First-principles data

crystal & symmetry & case & theory & calculated smallest direct gap [eV] & experiment \\
\hline
AlB$_2$N$_2$P & I$\bar{4}$m2 & -3.6% [100] uniaxial strain & DFT-LDA & 0.674 & - \\
ScAuO2 & P63/mmc & - & HSE06 hybrid DFT & 2.986 & - \\
zinc-blende BeS & F-43m & -0.5% uniaxial strain along [110] & GGA-PBEsol & 5.507 & - \\
thallium(I) iodide (TlI) & Cmcm & - & HSE06@PBE & 2.650 & band gap = 2.8 eV \\